NaBiSSe [R3m], (11-20) surface, 8.3 Å film
functional: LAK
remark: doubtful: it includes the strain energy of another functional's geometry
surface formation energy: 0.34 J/m²

Fe2CoNi [P4/mmm], (110) surface, 3.4 Å film
functional: EAM (force field)
surface formation energy: 1.79 J/m²

Mo4S2Se3Te3 [P3m1], neutral missing tellurium atom (v_Te) (site 1 of 3), 36-site supercell, all Δμ = 0 relative to the elemental phases
functional: rVV10
energy of formation: 1.73 eV

Cd2Zn2S3Te [Pmm2], neutral missing zinc atom (v_Zn) (next to 2 S and 2 Te), 32-atom supercell
functional: PBE
average outward breathing displacement of the defect's nearest neighbours: -0.100 angstrom
displacement d_max of the most displaced host atom: 0.273 angstrom

aluminum arsenide (AlAs), (110) slab, 16.1 Å thin film
functional: HSE06@PBE
calculated band gap Eg: 1.70 eV
experiment: bulk AlAs (zincblende, F-43m): band gap = 2.13 eV (300 K, indirect)

Sr2PdAu3Ge4 [C222]
functional: r2SCAN
average volume per atom: 21.0 A^3/atom

ThCr2Si2-type BaRu2As2 [I4/mmm], germanium substitutional on arsenic (Ge_As), substituted fraction x = 1/10
functional: PBE
ΔE_sub: 0.62 eV

ordered Hf0.25Zr0.75Se2 [P-3m1]
functional: rev-vdW-DF2
remark: doubtful: it includes the strain energy of another functional's geometry
E_form: -1.39 eV atom⁻¹

L11 NiCu [R-3m], (10-10) surface, 6.4 Å film
functional: r2SCAN
vacuum work function: 4.78 eV

wurtzite MgTe [P63mc], (11-20) surface, 6.8 Å film
functional: LDA
calculated band gap Eg: 2.74 eV
experiment: bulk MgTe (β, wurtzite, P63mc): band gap = 3.49 eV (direct)

LISe (LiInSe2) [Pna2_1], (010) slab, 12.6 Å thin film
functional: PBEsol+D3(BJ)
remark: doubtful: it includes the strain energy of another functional's geometry
surface formation energy: 0.61 J/m²

lithium metagermanate (Li2GeO3) [Cmc2_1]
functional: PBE+D3(BJ)
remark: doubtful: it includes the strain energy of another functional's geometry
E_form: -1.99 eV atom⁻¹